First-principles data

[r2SCAN] Zr2TiAu(110) (No. 123), 8.8 Å thick film: average distance from each atom to its closest neighbor = 2.878 angstrom, height difference between the highest and lowest nuclei in the film = 6.698 angstrom, closest atom–atom distance = 2.788 angstrom
[HSE06] magnesium dicarbide(100) (No. 136), 11.8 Å thick film: average distance from each atom to its closest neighbor = 1.553 angstrom, height difference between the highest and lowest nuclei in the film = 10.68 angstrom, closest atom–atom distance = 1.243 angstrom
[r2SCAN] TiTaMoAl(110) (No. 99), 9.2 Å thick film: average distance from each atom to its closest neighbor = 2.677 angstrom, height difference between the highest and lowest nuclei in the film = 7.501 angstrom, closest atom–atom distance = 2.621 angstrom
[r2SCAN] Co4PdNi3(010) (No. 12), 6.3 Å thick film: average distance from each atom to its closest neighbor = 2.378 angstrom, height difference between the highest and lowest nuclei in the film = 5.325 angstrom, closest atom–atom distance = 2.323 angstrom
[PBEsol] Mg2YNi, (001) slab, thickness ≈ 12 Å, indices referred to the ordered cell, Cd substituted for the outermost Mg: average distance from each atom to its closest neighbor = 2.697 angstrom, separation of the outermost nuclei along the surface normal = 11.10 angstrom, distance from a substituted site to the nearest host atom in the film = 2.602 angstrom
[PBEsol] NbIr(001) (No. 11), 14.6 Å thick film: average distance from each atom to its closest neighbor = 2.668 angstrom, height difference between the highest and lowest nuclei in the film = 12.52 angstrom, closest atom–atom distance = 2.650 angstrom
[r2SCAN] LaIrRhAs2(100) (No. 129), 4.3 Å thick film: average distance from each atom to its closest neighbor = 2.472 angstrom, height difference between the highest and lowest nuclei in the film = 3.174 angstrom, closest atom–atom distance = 2.401 angstrom
[r2SCAN] Sc2FeAg(110) (No. 123), 4.4 Å thick film (remark: doubtful): average distance from each atom to its closest neighbor = 2.445 angstrom, height difference between the highest and lowest nuclei in the film = 2.571 angstrom, closest atom–atom distance = 2.299 angstrom
[PBEsol] Ti7Nb3, (100) slab, thickness ≈ 13 Å, indices referred to the ordered cell, Ta substituted for the outermost Ti: average distance from each atom to its closest neighbor = 2.657 angstrom, separation of the outermost nuclei along the surface normal = 11.52 angstrom, distance from a substituted site to the nearest host atom in the film = 2.517 angstrom
[HSE06] Cd2HgS3 (Cmc21), (100) surface, 6.2 Å film: average distance from each atom to its closest neighbor = 2.491 angstrom, height difference between the highest and lowest nuclei in the film = 4.459 angstrom, closest atom–atom distance = 2.466 angstrom
[PBEsol] W2Al, (11-20) film, about 13 Å thick ({110} on the underlying cubic axes), with Cu for the outermost Al: average distance from each atom to its closest neighbor = 2.629 angstrom, separation of the outermost nuclei along the surface normal = 10.89 angstrom, distance from a substituted site to the nearest host atom in the film = 2.664 angstrom
[PBEsol] AcAt3, (0001) slab, ~12 Å thick, outermost At replaced by Br: average distance from each atom to its closest neighbor = 3.278 angstrom, separation of the outermost nuclei along the surface normal = 9.805 angstrom, distance from a substituted site to the nearest host atom in the film = 3.095 angstrom